## triclinic ClHgI2 in P1, Se-on-I substitution (SeI) (site 3 of 4), 1 in 16
rVV10 results
net spin moment of the cell: 1 μB
largest spin moment on one atom: 0.391 μB

## monoclinic AgCrFO3 in C2/m, N-on-O substitution (NO) (1-fold site), 16.7% N
rVV10 results
net spin moment of the cell: 1 μB
largest spin moment on one atom: 0.288 μB

## gupeiite (Fe3Si), Be-on-Si substitution (BeSi), 1 in 8
HSE06 results
remark: doubtful
net spin moment of the cell: 65.9 μB

## monoclinic Cd4HgS3Te2 in Cm, neutral Cd vacancy (VCd) (next to 3 S and 1 Te), 30-atom cell
PBEsol results
remark: doubtful
net spin moment of the cell: 0.455 μB
largest spin moment on one atom: 0.044 μB